Compound & Symmetry & System & Method & Result \\
\hline
Cu2Zn3O5 & I-4m2 & temperature: 300 & HSE & HSE06-BTE ratio of four-phonon to total scattering for heat-conducting modes at T = 300 K 8.6 %; mean free path above which phonons carry half of the heat at 300 K (Boltzmann transport, HSE06) 41.7 nm; increase in lattice thermal conductivity on isotopic purification at 300 K (HSE06) 6.2 % \\
orthorhombic BiMnGaO5 & Pbam & temperature: 300 & HSE & HSE06-BTE ratio of four-phonon to total scattering for heat-conducting modes at T = 300 K 11.7 %; mean free path above which phonons carry half of the heat at 300 K (Boltzmann transport, HSE06) 25.9 nm \\
monoclinic Li2NiGeO4 & C2/m & temperature: 300 & HSE & HSE06-BTE ratio of four-phonon to total scattering for heat-conducting modes at T = 300 K 10.6 %; mean free path above which phonons carry half of the heat at 300 K (Boltzmann transport, HSE06) 28.6 nm; increase in lattice thermal conductivity on isotopic purification at 300 K (HSE06) 1.9 % \\
orthorhombic copper monoxide (CuO) & Pbam & temperature: 300 & HSE & HSE06-BTE ratio of four-phonon to total scattering for heat-conducting modes at T = 300 K 4.2 %; mean free path above which phonons carry half of the heat at 300 K (Boltzmann transport, HSE06) 77.5 nm \\
Na6Ni3Si34 & R-3m & temperature: 300 & HSE & HSE06-BTE ratio of four-phonon to total scattering for heat-conducting modes at T = 300 K 11.0 %; mean free path above which phonons carry half of the heat at 300 K (Boltzmann transport, HSE06) 165.3 nm \\
tetragonal TaVO4 & I41md & temperature: 300 & HSE & HSE06-BTE ratio of four-phonon to total scattering for heat-conducting modes at T = 300 K 5.3 %; mean free path above which phonons carry half of the heat at 300 K (Boltzmann transport, HSE06) 74.0 nm \\
rhombohedral CrRh3O6 & R3 & temperature: 300 & HSE & HSE06-BTE ratio of four-phonon to total scattering for heat-conducting modes at T = 300 K 1.0 %; mean free path above which phonons carry half of the heat at 300 K (Boltzmann transport, HSE06) 239.8 nm \\
orthorhombic CuPd3O4 & Cmmm & temperature: 300 & HSE & HSE06-BTE ratio of four-phonon to total scattering for heat-conducting modes at T = 300 K 7.0 %; mean free path above which phonons carry half of the heat at 300 K (Boltzmann transport, HSE06) 202.9 nm; increase in lattice thermal conductivity on isotopic purification at 300 K (HSE06) 10.7 % \\
rhombohedral GdCuO2 & R-3m & temperature: 300 & HSE & HSE06-BTE ratio of four-phonon to total scattering for heat-conducting modes at T = 300 K 8.6 %; mean free path above which phonons carry half of the heat at 300 K (Boltzmann transport, HSE06) 216.3 nm \\
ZnNi2SeO6 & R-3 & temperature: 300 & HSE & HSE06-BTE ratio of four-phonon to total scattering for heat-conducting modes at T = 300 K 12.3 %; mean free path above which phonons carry half of the heat at 300 K (Boltzmann transport, HSE06) 11.1 nm \\
orthorhombic CuPtO2 & Pmna & temperature: 300 & HSE & HSE06-BTE ratio of four-phonon to total scattering for heat-conducting modes at T = 300 K 10.5 %; mean free path above which phonons carry half of the heat at 300 K (Boltzmann transport, HSE06) 236.3 nm \\
orthorhombic Sr3Cr2O5 & Immm & temperature: 300 & HSE & HSE06-BTE ratio of four-phonon to total scattering for heat-conducting modes at T = 300 K 6.1 %; mean free path above which phonons carry half of the heat at 300 K (Boltzmann transport, HSE06) 25.1 nm \\
rhombohedral MgFeGe(PO4)3 & R3c & temperature: 300 & HSE & HSE06-BTE ratio of four-phonon to total scattering for heat-conducting modes at T = 300 K 14.9 %; mean free path above which phonons carry half of the heat at 300 K (Boltzmann transport, HSE06) 43.9 nm \\
tetragonal NiPd4O5 & P42/m & temperature: 300 & HSE & HSE06-BTE ratio of four-phonon to total scattering for heat-conducting modes at T = 300 K 8.1 %; mean free path above which phonons carry half of the heat at 300 K (Boltzmann transport, HSE06) 235.8 nm \\
VSiO3 & R-3 & temperature: 300 & HSE & HSE06-BTE ratio of four-phonon to total scattering for heat-conducting modes at T = 300 K 2.0 %; mean free path above which phonons carry half of the heat at 300 K (Boltzmann transport, HSE06) 77.1 nm \\
rhombohedral Ga5Al7O16 & R3m & temperature: 300 & HSE & HSE06-BTE ratio of four-phonon to total scattering for heat-conducting modes at T = 300 K 7.5 %; mean free path above which phonons carry half of the heat at 300 K (Boltzmann transport, HSE06) 21.7 nm \\
orthorhombic BaNd2CuO5 & Pnma & temperature: 300 & HSE & HSE06-BTE ratio of four-phonon to total scattering for heat-conducting modes at T = 300 K 14.5 %; mean free path above which phonons carry half of the heat at 300 K (Boltzmann transport, HSE06) 16.2 nm \\
tetragonal MgNiO2 & P4/mmm & temperature: 300, grain: 20 & HSE & HSE06-BTE ratio of four-phonon to total scattering for heat-conducting modes at T = 300 K 7.6 %; mean free path above which phonons carry half of the heat at 300 K (Boltzmann transport, HSE06) 297.7 nm \\
MnGaO3 & Pmma & temperature: 300 & HSE & HSE06-BTE ratio of four-phonon to total scattering for heat-conducting modes at T = 300 K 15.9 %; mean free path above which phonons carry half of the heat at 300 K (Boltzmann transport, HSE06) 9.1 nm \\
rhombohedral IrV(BO3)2 & R-3 & temperature: 300, grain: 50 & HSE & HSE06-BTE ratio of four-phonon to total scattering for heat-conducting modes at T = 300 K 2.0 %; mean free path above which phonons carry half of the heat at 300 K (Boltzmann transport, HSE06) 137.7 nm; fraction of bulk lattice thermal conductivity retained at a grain size of 50 nm at 300 K (HSE06) 32 % \\
monoclinic Pt2VO6 & C2/m & temperature: 300 & HSE & HSE06-BTE ratio of four-phonon to total scattering for heat-conducting modes at T = 300 K 4.4 %; mean free path above which phonons carry half of the heat at 300 K (Boltzmann transport, HSE06) 104.0 nm \\
orthorhombic copper(II) niobate (CuNb2O6) & I222 & temperature: 300 & HSE & HSE06-BTE ratio of four-phonon to total scattering for heat-conducting modes at T = 300 K 8.1 %; mean free path above which phonons carry half of the heat at 300 K (Boltzmann transport, HSE06) 19.6 nm \\
monoclinic Ag2Pd3Se4 & P21/c & temperature: 300 & HSE & HSE06-BTE ratio of four-phonon to total scattering for heat-conducting modes at T = 300 K 13.9 %; mean free path above which phonons carry half of the heat at 300 K (Boltzmann transport, HSE06) 29.7 nm \\
Co4Nb2O9 & P-3c1 & temperature: 300 & HSE & HSE06-BTE ratio of four-phonon to total scattering for heat-conducting modes at T = 300 K 10.1 %; mean free path above which phonons carry half of the heat at 300 K (Boltzmann transport, HSE06) 25.3 nm \\
orthorhombic V2O3F & Pmma & temperature: 300 & HSE & HSE06-BTE ratio of four-phonon to total scattering for heat-conducting modes at T = 300 K 5.0 %; mean free path above which phonons carry half of the heat at 300 K (Boltzmann transport, HSE06) 29.4 nm \\
hexagonal W2Be2C3 & P63/mmc & temperature: 300 & HSE & HSE06-BTE ratio of four-phonon to total scattering for heat-conducting modes at T = 300 K 1.1 %; mean free path above which phonons carry half of the heat at 300 K (Boltzmann transport, HSE06) 300.6 nm \\
SrNi7Al6O18 & P-1 & temperature: 300 & HSE & HSE06-BTE ratio of four-phonon to total scattering for heat-conducting modes at T = 300 K 7.9 %; mean free path above which phonons carry half of the heat at 300 K (Boltzmann transport, HSE06) 11.2 nm \\
hexagonal lithium vanadium disulfide (LiVS2) & P63/mmc & temperature: 300 & HSE & HSE06-BTE ratio of four-phonon to total scattering for heat-conducting modes at T = 300 K 12.3 %; mean free path above which phonons carry half of the heat at 300 K (Boltzmann transport, HSE06) 17.3 nm \\
AgCuVO4 & Pnma & temperature: 300 & HSE & HSE06-BTE ratio of four-phonon to total scattering for heat-conducting modes at T = 300 K 23.7 %; mean free path above which phonons carry half of the heat at 300 K (Boltzmann transport, HSE06) 5.1 nm \\
cubic Lu2Mn2O7 & Fd-3m & temperature: 300 & HSE & HSE06-BTE ratio of four-phonon to total scattering for heat-conducting modes at T = 300 K 17.2 %; mean free path above which phonons carry half of the heat at 300 K (Boltzmann transport, HSE06) 32.7 nm \\
chromium(III) vanadate-III & - & temperature: 300 & HSE & HSE06-BTE ratio of four-phonon to total scattering for heat-conducting modes at T = 300 K 3.3 %; mean free path above which phonons carry half of the heat at 300 K (Boltzmann transport, HSE06) 76.3 nm \\
ZnMn2WN4 & I-4 & temperature: 300 & HSE & HSE06-BTE ratio of four-phonon to total scattering for heat-conducting modes at T = 300 K 7.9 %; mean free path above which phonons carry half of the heat at 300 K (Boltzmann transport, HSE06) 148.4 nm \\